r2SCAN gives ordered Hg0.5Zn0.5Te (space group No. 115) a mass per unit volume of 6.79 g/cm^3, a signed distance to the hull of all other phases (positive above) of 13 meV atom⁻¹ and a cohesion energy of 1.99 eV atom⁻¹.

r2SCAN predicts that Cu9Ta16O48 (copper tantalum oxide) (space group No. 69) has a mean atomic volume of 12 A^3/atom.

r2SCAN gives Al2TaO5 (aluminum tantalum oxide) (space group No. 1) a mean atomic volume of 10 A^3/atom.

r2SCAN predicts that NbPt3Si (niobium platinum silicide) (space group No. 129) has a mean atomic volume of 16 A^3/atom.

r2SCAN gives Ta3SiBi2 (space group No. 2) a mass per unit volume of 12.08 g/cm^3, a signed distance to the hull of all other phases (positive above) of 69 meV atom⁻¹, a cohesion energy of 5.77 eV atom⁻¹ and a D(E_F) of 0.36 per eV per atom.

r2SCAN predicts that MnFeB (manganese iron boride) (space group No. 63) has a ΔH_f of -0.3 eV atom⁻¹.

r2SCAN gives AuCr2C MAX phase a ΔH_f of 0.0 eV atom⁻¹.

r2SCAN gives LaBeAs2 (lanthanum beryllium arsenide) (space group No. 129) a net magnetization of 0.0 μ_B/atom.

r2SCAN gives the (11-20) face of Li9La2As5 (lithium lanthanum arsenide) (space group No. 186) an ionisation energy of 3.8 eV.

r2SCAN gives Mg3Fe13V8O32 (magnesium iron vanadium oxide) (space group No. 12) a calculated band gap of 0.2 eV.

r2SCAN gives the Ru-Au compound Ru3Au5 (space group No. 59) a mass per unit volume of 16.68 g/cm^3, a signed distance to the hull of all other phases (positive above) of 33 meV atom⁻¹, a cohesion energy of 4.47 eV atom⁻¹ and a D(E_F) of 0.51 per eV per atom.

r²SCAN+rVV10 predicts that Mo2PN4 (space group Fd-3m) has a mass per unit volume of 6.77 g/cm^3, a cohesion energy of 5.57 eV atom⁻¹ and a D(E_F) of 0.362 per eV per atom.

r²SCAN+rVV10 gives Rh2GeS5 (space group No. 10) a ΔH_f of -0.6 eV atom⁻¹.

r2SCAN gives RaSnF6 (radium tin fluoride) (space group No. 216) a compression modulus of 25 GPa.

r2SCAN predicts that the Cs-Rb-Ag-Bi compound CsRb2Ag3Bi2 (space group No. 166) has a mass per unit volume of 6.05 g/cm^3, a signed distance to the hull of all other phases (positive above) of -11 meV atom⁻¹ and a cohesion energy of 2.26 eV atom⁻¹.

r²SCAN+U gives CaMgO2 (calcium magnesium oxide) (space group No. 15) a mass per unit volume of 3.43 g/cm^3.